DFT results

crystal & case & functional & remark & shift in the O K-edge absorption threshold with respect to the same atom without the defect [eV] & shift in the center of gravity of the O K-edge absorption relative to the same atom without the defect [eV] \\
\hline
In$_{2}$O$_{3}$ with an amorphous structure & O atom (neighbours In at 2.09 Å (which has 6 O), In at 2.14 Å (5 O), In at 2.17 Å (6 O), In at 2.20 Å (5 O); 3.01 Å from the defect) at an O vacancy (charge 0; the missing O was bonded to 4 In; nearest metals In at 1.6 Å, In at 1.8 Å, In at 2.2 Å, In at 2.5 Å and In at 3.6 Å) & LAK with a full core hole on r2SCAN geometries & such values missed their lab check; a learned potential made the glass & -0.29 & 0.48 \\
amorphous In-Ga oxide (In:Ga = 1:1) & O atom (neighbours Ga at 1.87 Å (which has 4 O), In at 2.04 Å (4 O), In at 2.20 Å (4 O); 2.53 Å from the defect) at an O vacancy (charge 0; the missing O was bonded to 3 In; nearest metals In at 1.8 Å, In at 2.0 Å, In at 2.0 Å, Ga at 3.2 Å and In at 3.6 Å) & r2SCAN with a full core hole & such values missed their lab check; a learned potential made the glass & -0.19 & -0.06 \\